Computed values

Ta(NtBu)(NEt2)3 adsorbed on bare Al(111) (coverage 0.69 per nm², intact) was studied in r2SCAN+rVV10 (remark: partly dissociated, with a bond stretched by over 18%), where its work function change on adsorption equals -1.15 eV.

Within r2SCAN meta-GGA, oxygen-vacancy–fluorine complex near the interface of an amorphous Al2O3 film on amorphous SiO2 (depth in a-Al2O3 = 1.2 Å, relative to interface 1) (remark: one site in one model; a nearby site is lower; a lower state of another sort isn't counted; includes a wider rearrangement of the stack; a lower structure may be missing; not checked against measurements) is found to have a binding energy (positive if bound) relative to interstitial F 5.1 Å into the amorphous Al2O3 (Fermi level at the VBM of amorphous Al2O3) of 1.78 eV.

A vacancy of O in ZrSiO4 in I41/amd (net spin 0 μB at charge +2 and 1 μB at charge +1) was studied in DD-r2SCAN (remark: one charge is never the lowest (negative U); one vibration describes it poorly; such values missed their lab check), where its Huang Rhys factor (charge +2, from the geometry of charge +1) equals 36, its effective phonon energy (charge +2, along the +2/+1 configuration coordinate) equals 75 meV, its Huang Rhys factor (charge +1, from the geometry of charge +2) equals 35, its effective phonon energy (charge +1, along the +2/+1 configuration coordinate) equals 46 meV and its emission width at 0 K (hole capture at charge +1) equals 0.58 eV.

Within r2SCAN+rVV10, the reaction O-Pd(acac)* + HCOOH → O-Pd(O2CH)* + Hacac (co-reactant's ligand exchange; following O-H* + Pd(acac)2 → O-Pd(acac)* + Hacac; the grafted Pd is bonded to one O and one OH of the surface) on α-cristobalite SiO2(101) with a single-silanol density of 4.9 nm⁻² (cell area 1.63 nm²) (remark: not checked against measurements; other bonds change too) is found to have a reaction energy (from the separated reactants to the separated products) of 1.08 eV and a desorption energy of the gaseous product of 0.69 eV.